Relaxed structures from a DFT study of (benzene)(1,3-cyclohexadiene)ruthenium adsorbed on 4H-SiC(0001), with one OH on each top Si atom

They can include metastable forms and reference structures, such as a clean host or a free molecule. Learned potentials proposed many of the starting structures, and made any amorphous part.

A slab (C60H38O12RuSi48), relaxed in r2SCAN+rVV10 with the first 36 atoms held:
159
Lattice="10.6518 0 0 -5.3259 9.2248 0 0 0 32" pbc="T T F"
H 0 0 5
H 5.326 0 5
H 2.663 1.538 5
H 7.989 1.538 5
H 0 3.075 5
H 5.326 3.075 5
H -2.663 4.613 5
H 2.663 4.613 5
H 0 6.15 5
H 5.326 6.15 5
H -2.663 7.688 5
H 2.663 7.688 5
C 0 0 6.098
C 5.326 0 6.098
C 2.663 1.537 6.098
C 7.989 1.537 6.098
C 0 3.075 6.098
C 5.326 3.075 6.098
C -2.663 4.612 6.098
C 2.663 4.612 6.098
C 0 6.15 6.098
C 5.326 6.15 6.098
C -2.663 7.687 6.098
C 2.663 7.687 6.098
Si 3.551 0 6.729
Si 8.877 0 6.729
Si 0.888 1.537 6.729
Si 6.213 1.537 6.729
Si -1.775 3.075 6.729
Si 3.551 3.075 6.729
Si 0.888 4.612 6.729
Si 6.213 4.612 6.729
Si -1.775 6.15 6.729
Si 3.551 6.15 6.729
Si -4.438 7.687 6.729
Si 0.888 7.687 6.729
C 3.551 0.001 8.617
C 8.877 0.001 8.617
C 0.888 1.536 8.617
C 6.213 1.536 8.617
C -1.775 3.076 8.617
C 3.55 3.076 8.617
C 0.888 4.611 8.617
C 6.213 4.611 8.617
C -1.775 6.151 8.617
C 3.55 6.151 8.617
C -4.438 7.686 8.617
C 0.888 7.686 8.617
Si 2.663 1.539 9.246
Si 7.989 1.539 9.246
Si 0 3.073 9.245
Si 5.325 3.073 9.246
Si -2.663 4.614 9.246
Si 2.663 4.614 9.246
Si 0 6.149 9.245
Si 5.326 6.148 9.246
Si -2.663 7.689 9.246
Si 2.663 7.689 9.246
Si -5.326 9.223 9.246
Si 0 9.223 9.246
C 2.663 1.541 11.13
C 7.989 1.541 11.129
C 0 3.069 11.128
C 5.325 3.07 11.129
C -2.663 4.617 11.129
C 2.663 4.617 11.13
C 0 6.146 11.128
C 5.325 6.145 11.129
C -2.663 7.692 11.13
C 2.663 7.692 11.13
C 0 9.22 11.13
C 5.326 9.22 11.13
Si 1.775 0.006 11.765
Si 7.101 0.006 11.764
Si 4.438 1.531 11.764
Si 9.764 1.531 11.765
Si 1.775 3.081 11.764
Si 7.101 3.08 11.762
Si -0.886 4.606 11.761
Si 4.438 4.606 11.764
Si -3.551 6.156 11.764
Si 1.775 6.156 11.764
Si -0.888 7.68 11.765
Si 4.438 7.681 11.765
C -0.88 4.596 13.648
C 1.781 0.016 13.658
C 7.106 0.017 13.656
C 4.443 1.52 13.657
C 9.769 1.521 13.658
C 1.781 3.091 13.656
C 7.105 3.091 13.652
C 4.443 4.596 13.656
C -3.547 6.167 13.656
C 1.78 6.167 13.657
C -0.882 7.669 13.657
C 4.443 7.671 13.656
Si 2.675 1.556 14.265
Si 8 1.557 14.266
Si 0.012 3.058 14.264
Si 5.338 3.056 14.263
Si -2.649 4.631 14.254
Si 2.674 4.632 14.265
Si 0.011 6.128 14.267
Si 5.337 6.13 14.268
Si -2.651 7.705 14.266
Si 2.675 7.707 14.265
Si -5.314 9.205 14.267
Si 0.012 9.205 14.265
O 2.775 1.637 15.915
O 8.094 1.628 15.914
O 0.127 2.993 15.913
O 5.436 2.98 15.913
O -2.502 4.684 15.89
O 2.771 4.712 15.916
O 0.114 6.053 15.916
O 5.426 6.059 15.915
O -2.547 7.782 15.916
O 2.773 7.787 15.915
O -5.212 9.123 15.916
O 0.106 9.126 15.916
H 1.974 2.008 16.319
H 7.314 2.039 16.321
H 4.638 2.601 16.315
H -0.695 2.717 16.348
H 1.968 5.087 16.312
H -0.679 5.674 16.333
H 4.626 5.683 16.315
H -3.353 8.135 16.324
H 1.977 8.169 16.317
H -0.693 8.743 16.313
H 4.637 8.755 16.319
H 7.373 4.982 16.386
H 9.344 2.251 18.801
H 6.842 2.356 18.788
C -1.814 3.207 18.802
C 7.421 3.273 18.778
H 5.668 4.548 18.808
C 6.75 4.518 18.796
C -1.075 4.421 18.851
H 0.006 4.385 18.913
C -3.151 5.72 18.89
C -1.732 5.673 18.862
H -1.155 6.587 18.922
H -3.663 6.674 18.937
Ru -2.504 4.394 20.537
H 6.202 2.862 21.892
C 7.165 3.315 22.125
H -0.158 4.832 22.053
C -1.14 4.392 22.213
H 8.172 1.444 22.359
H -0.39 2.404 22.447
C 7.147 4.723 22.389
C -2.212 5.316 22.436
H 6.243 5.32 22.439
H -2.079 6.389 22.522
C 8.129 2.411 22.867
C -1.13 3.052 22.922
H 7.749 2.21 23.877
H -0.801 3.185 23.961

A slab (C60H38O12RuSi48), relaxed in r2SCAN+rVV10 with the first 36 atoms held:
159
Lattice="10.6518 0 0 -5.3259 9.2248 0 0 0 32" pbc="T T F"
H 0 0 5
H 5.326 0 5
H 2.663 1.538 5
H 7.989 1.538 5
H 0 3.075 5
H 5.326 3.075 5
H -2.663 4.613 5
H 2.663 4.613 5
H 0 6.15 5
H 5.326 6.15 5
H -2.663 7.688 5
H 2.663 7.688 5
C 0 0 6.098
C 5.326 0 6.098
C 2.663 1.537 6.098
C 7.989 1.537 6.098
C 0 3.075 6.098
C 5.326 3.075 6.098
C -2.663 4.612 6.098
C 2.663 4.612 6.098
C 0 6.15 6.098
C 5.326 6.15 6.098
C -2.663 7.687 6.098
C 2.663 7.687 6.098
Si 3.551 0 6.729
Si 8.877 0 6.729
Si 0.888 1.537 6.729
Si 6.213 1.537 6.729
Si -1.775 3.075 6.729
Si 3.551 3.075 6.729
Si 0.888 4.612 6.729
Si 6.213 4.612 6.729
Si -1.775 6.15 6.729
Si 3.551 6.15 6.729
Si -4.438 7.687 6.729
Si 0.888 7.687 6.729
C 3.551 0.001 8.617
C 8.877 0.001 8.617
C 0.888 1.536 8.617
C 6.213 1.536 8.617
C -1.775 3.076 8.617
C 3.55 3.076 8.617
C 0.888 4.611 8.617
C 6.213 4.611 8.617
C -1.775 6.151 8.617
C 3.55 6.151 8.617
C -4.438 7.686 8.617
C 0.888 7.687 8.617
Si 2.663 1.539 9.246
Si 7.989 1.539 9.246
Si 0 3.073 9.246
Si 5.325 3.073 9.246
Si -2.663 4.614 9.246
Si 2.663 4.614 9.246
Si 0 6.149 9.245
Si 5.326 6.148 9.246
Si -2.663 7.689 9.246
Si 2.663 7.689 9.246
Si -5.326 9.223 9.247
Si 0 9.223 9.246
C 2.663 1.542 11.13
C 7.989 1.542 11.129
C 0 3.07 11.128
C 5.325 3.071 11.129
C -2.663 4.617 11.129
C 2.662 4.617 11.13
C 0 6.146 11.128
C 5.325 6.146 11.129
C -2.663 7.692 11.13
C 2.663 7.692 11.13
C -0.001 9.22 11.13
C 5.326 9.221 11.13
Si 1.775 0.006 11.765
Si 7.101 0.007 11.765
Si 4.438 1.531 11.764
Si 9.764 1.532 11.765
Si 1.775 3.081 11.764
Si 7.1 3.081 11.762
Si -0.886 4.607 11.761
Si 4.438 4.606 11.764
Si -3.552 6.157 11.764
Si 1.775 6.157 11.764
Si -0.888 7.681 11.765
Si 4.438 7.682 11.765
C -0.881 4.597 13.648
C 1.78 0.017 13.658
C 7.106 0.018 13.657
C 4.443 1.521 13.657
C 9.769 1.522 13.659
C 1.78 3.092 13.656
C 7.105 3.091 13.652
C 4.443 4.596 13.656
C -3.547 6.168 13.656
C 1.78 6.167 13.657
C -0.883 7.67 13.657
C 4.443 7.672 13.656
Si 2.674 1.557 14.265
Si 7.999 1.558 14.267
Si 0.011 3.059 14.265
Si 5.338 3.056 14.263
Si -2.65 4.631 14.253
Si 2.674 4.632 14.265
Si 0.011 6.129 14.266
Si 5.337 6.131 14.267
Si -2.651 7.706 14.266
Si 2.674 7.708 14.265
Si -5.314 9.206 14.267
Si 0.011 9.205 14.265
O 2.775 1.637 15.915
O 8.094 1.631 15.916
O 0.127 2.995 15.913
O 5.436 2.98 15.914
O -2.503 4.685 15.889
O 2.771 4.713 15.915
O 0.114 6.054 15.916
O 5.424 6.059 15.915
O -2.548 7.784 15.915
O 2.773 7.788 15.915
O -5.212 9.124 15.916
O 0.105 9.127 15.916
H 1.974 2.009 16.319
H 7.313 2.04 16.322
H 4.64 2.599 16.316
H -0.695 2.719 16.349
H 1.968 5.089 16.311
H -0.679 5.676 16.333
H 4.623 5.684 16.313
H -3.354 8.138 16.322
H 1.976 8.17 16.317
H -0.695 8.745 16.313
H 4.636 8.759 16.32
H 7.372 4.986 16.385
H -1.309 2.328 18.834
C -1.81 3.287 18.817
C 7.421 3.36 18.811
C -1.067 4.495 18.825
H 5.673 4.642 18.808
C 6.756 4.606 18.794
C -1.72 5.75 18.826
H 6.839 2.447 18.851
H 0.015 4.455 18.873
C -3.139 5.806 18.86
H -1.138 6.662 18.865
H -3.644 6.763 18.889
Ru -2.477 4.519 20.531
H 6.419 2.823 21.955
H -0.182 5.254 22.001
C 7.328 3.385 22.162
C -1.108 4.714 22.186
H -0.149 2.824 22.448
C 7.159 4.79 22.384
H 6.195 5.286 22.428
C -2.273 5.522 22.399
H 8.528 1.64 22.459
H -2.257 6.605 22.456
C 8.392 2.619 22.924
C -0.942 3.403 22.928
H 8.047 2.426 23.949
H -0.603 3.595 23.955
